Calculated properties

[CCSD(T)//PBE0-D3(BJ)] gas-phase reaction GaH2(NMe2) → GaH3 + MeN=CH2 (remark: not checked against measurements): activation enthalpy at 298 K (one step) = 163.2 kJ/mol